DFT results

[r2SCAN+rVV10] Pb5SiO4(PO4)2 (P21/m): mass density = 7.37 g/cc, E_compound − E_competing phases = -16 meV per atom, cohesive energy (E_coh) = 5.20 eV per atom
[r2SCAN] CaOsB (P4/nmm): mass density = 6.15 g/cc, E_compound − E_competing phases = 30 meV per atom, cohesive energy (E_coh) = 5.73 eV per atom, DOS(E_F) = 0.66 per eV per atom
[r2SCAN+rVV10] Sr2PbSe3 (I4/mmm): average effective mass of the heavier carrier = 0.25 m_e
[r2SCAN] hexagonal MoNbIn2S4 (No. 187), wavelength: 633, thickness: 10: smallest principal value of ħω_p = 0.37 eV, transparency bandwidth above the lowest plasmon energy = 0.00 eV, R at 633 nm = 24 %, Q_LSP (−ε′/ε″) at 633 nm = 0.00, L* colour parameter = 65, a* = -4